Simulation summary

| Crystal | System | Theory | Remark | Result |
|---|---|---|---|---|
| dissociation of adsorbed IrCl(CO)3 into adsorbed Ir(CO)3 and Cl on C2H5-precovered Ir(111) (3.9 C2H5 per nm²) | slab cell with a surface area of 1.03 nm² | optB88-vdW//rev-vdW-DF2 | the same calculation in rev-vdW-DF2 missed its lab check on clean surfaces' barriers; the saddle has no imaginary mode on a rigid slab | saddle-point energy with respect to the gaseous reactant -2.22 eV; difference in gas-referenced transition-state energy between the covered and clean surfaces (covered − clean) 0.87 eV |
| H2* → 2 H* over hfac-covered Rh(211) at an hfac density of 2.2 nm⁻² | 1.78 nm² cell, hfac: hexafluoroacetylacetonate | optB88-vdW//rev-vdW-DF2 | the same calculation in rev-vdW-DF2 missed its lab check on clean surfaces' barriers; the search may have missed a lower arrangement of the layer; any barrier to entering the layer is left out | saddle-point energy with respect to the gaseous reactant -0.19 eV |
| elementary step CH3OH* ⟶ CH3O* + H* on a Ru(0001) surface precovered with 4-isopropyltoluene at 0.6 nm⁻² | 1.59 nm² cell, cymene: p-cymene | RPBE//rev-vdW-DF2 | any barrier to entering the layer is left out | saddle-point energy with respect to the gaseous reactant 0.76 eV |
| cleavage of SiHCl3* into SiCl3* and H* on NiSi(111) with Ni/Si termination and 1.9 preadsorbed EtCp per nm² | slab cell with a surface area of 1.54 nm² | r²SCAN+rVV10//rev-vdW-DF2 | the same calculation in rev-vdW-DF2 missed its lab check on clean surfaces' barriers; any barrier to entering the layer is left out; the saddle is mainly another motion than the bond's breaking | saddle-point energy with respect to the gaseous reactant -0.23 eV |
| elementary step *N2H4 → 2 *NH2 on Mo(321) in the presence of 9.0 preadsorbed CO species per nm² | slab cell with a surface area of 1.11 nm² | RPBE//rev-vdW-DF2 | the layer has a lower arrangement that the search missed; counts from the reactant's rearranged layer; the search may have missed a lower arrangement of the layer; any barrier to entering the layer is left out | saddle-point energy with respect to the gaseous reactant -0.87 eV |
| AlH(CH3)2(ads) → Al(CH3)2(ads) + H(ads) on Al-terminated RuAl(100) at a Cp precoverage of 3.1 nm⁻² | slab cell with a surface area of 1.61 nm² | optB88-vdW//rev-vdW-DF2 | the same calculation in rev-vdW-DF2 missed its lab check on clean surfaces' barriers; any barrier to entering the layer is left out | saddle-point energy with respect to the gaseous reactant -0.10 eV |
| the reaction Al(C2H5)3* → Al(C2H5)2* + C2H5* on Al/Ir-terminated IrAl(110) precovered with 6.8 Cl per nm² | 1.02 nm² cell | optB88-vdW//rev-vdW-DF2 | the same calculation in rev-vdW-DF2 missed its lab check on clean surfaces' barriers; any barrier to entering the layer is left out; the saddle is mainly another motion than the bond's breaking | saddle-point energy with respect to the gaseous reactant -1.17 eV |
| reaction Cu(hfac)2* → Cu(CF3C(O)CC(CF3)O)(hfac)* + H* on Al-terminated θ-CuAl2(001) precovered with 2.7 C2H5 per nm² | 1.83 nm² cell, hfac: hexafluoroacetylacetonate | RPBE//rev-vdW-DF2 | the surface itself rearranges; a lower path, on which other bonds change too, may exist; further bonds break past the saddle | saddle-point energy with respect to the gaseous reactant 1.51 eV |